Formula, Symmetry, Theory, Remark, Formation energy [eV per atom]
LiZnPTe2Se2, C2, optB86b-vdW, doubtful: it includes the strain energy of another functional's geometry, -0.33